Relaxed structures from a DFT study of the gas-phase abstraction W((CH3)3CN)2(N(CH3)2)2 + CH3 → W(CH3C(CH2)(CH3)N)((CH3)3CN)(N(CH3)2)2 + CH4

They can include metastable forms and fragments. Learned potentials proposed many of the starting structures.

A free molecule (12 C, 29 H, 4 N and 1 W atoms, doublet), relaxed in ωB97X-D3(BJ):
46
pbc="F F F"
W 0.136 -0.663 -0.365
C 0.044 1.095 2.921
H 1.117 1.08 3.136
H -0.413 2.043 2.625
C -0.671 -0.203 2.661
C -0.246 -1.269 3.682
H -0.524 -0.967 4.703
H 0.845 -1.417 3.645
H -0.732 -2.23 3.45
C -2.193 -0.003 2.69
H -2.704 -0.949 2.453
H -2.523 0.341 3.683
H -2.49 0.745 1.939
N -0.296 -0.669 1.339
C 0.427 2.719 -2.71
H -0.404 2.297 -3.297
H 1.37 2.308 -3.103
H 0.435 3.811 -2.853
C 0.266 2.362 -1.225
C -1.063 2.909 -0.688
H -1.103 4.007 -0.774
H -1.907 2.482 -1.252
H -1.184 2.633 0.37
C 1.442 2.922 -0.412
H 1.487 4.021 -0.49
H 1.333 2.645 0.647
H 2.393 2.506 -0.78
N 0.265 0.924 -1.099
C -1.735 -1.302 -2.678
H -1.598 -2.154 -3.372
H -2.813 -1.049 -2.67
H -1.182 -0.441 -3.076
N -1.269 -1.631 -1.344
C -1.997 -2.741 -0.755
H -3.08 -2.519 -0.696
H -1.875 -3.663 -1.354
H -1.636 -2.944 0.262
C 2.425 -2.477 0.45
H 2.643 -3.456 -0.018
H 1.707 -2.638 1.265
H 3.369 -2.099 0.889
N 1.89 -1.539 -0.52
C 2.82 -1.263 -1.601
H 3.056 -2.181 -2.171
H 2.395 -0.527 -2.297
H 3.773 -0.856 -1.21
